O-deficient site (V_O) with 2 H added, close to the a-Al2O3/a-InGa3Zn2O8 interface, in the amorphous Al2O3, 0.7 Å away from interface 1
functional: TASK
remark: one site in one model; one charge is only metastable; includes a wider rearrangement of the stack; the same calculation in HSE06 missed its lab check
+2/+1 CTL referenced to the VBM of amorphous InGa3Zn2O8: 4.71 eV

an O vacancy near the interface of amorphous HfO2 on amorphous InGa3Zn2O8, 4.1 Å into the amorphous InGa3Zn2O8 from interface 1, at a site bonded to 1 Ga + 2 In
functional: DFT-HSE06
remark: one site in one model; one charge is only metastable; the glass itself may hold the carrier; a nearby site is lower; a lower structure may be missing; this method missed its lab check
+2/+1 CTL referenced to the VBM of amorphous InGa3Zn2O8: 3.19 eV
E_CBM(a-InGa3Zn2O8) − ε(+2/+1): -0.33 eV
+2/+1 CTL referenced to the VBM of amorphous HfO2: 2.75 eV
E_CBM(a-HfO2) − ε(+2/+1): 2.81 eV
+2/0 CTL referenced to the VBM of amorphous InGa3Zn2O8: 2.97 eV
E_CBM(a-InGa3Zn2O8) − ε(+2/0): -0.11 eV